With r²SCAN on r²SCAN+rVV10 geometries, we obtain for a surface Ru atom (bonded to 4 H and 9 Ru; 0.1 Å above the adsorbate-free surface's top heavy atom) beside reacted Cl2 (split into 2 × Cl (on Ru)) on Ru(0001), with a full layer of H in fcc hollows (coverage 0.99 per nm²) (remark: other products may be lower) a Bader charge of Ru (ground state) of 0.19 e and a Bader charge of Ru (with the core hole, counting its charge) of -0.17 e.
Calculations on a surface Ru atom (bonded to H, 6 Al and 4 Ru, and to C and Hf of the adsorbate; 0.2 Å above the adsorbate-free surface's top heavy atom) beside reacted HfCp(NMe2)3 (split into C11H22HfN3 (on Al and Ru) and H (on Ru)) on clean RuAl(110) (adsorption density 1.00 nm⁻²) with r²SCAN on r²SCAN+rVV10 geometries (remark: other products may be lower) yield a Bader charge of Ru (ground state) of -1.39 e and a Bader charge of Ru (with the core hole, counting its charge) of -1.35 e.